First-principles data

Crystal & Symmetry & System & Functional & Remark & Result \\
\hline
BaCa2Ag3O6 & C2/m & - & HSE & - & DOS within ~0.4 eV of EF 0.126 states/eV per atom \\
Ti5RuFe4 & P4/mmm & uniaxial strain ∥ [110]: +0.8% & r²SCAN & - & atomic volume 13.1 Å³ per atom \\
BiSb5Se6Te3 & P3m1 & - & optB88-vdW & doubtful: it includes the strain energy of another functional's geometry & ΔEf -0.19 eV/atom \\
CaAgTe2 & P4/mmm & - & HSE & doubtful: it includes the strain energy of another functional's geometry & ΔEf -0.82 eV/atom \\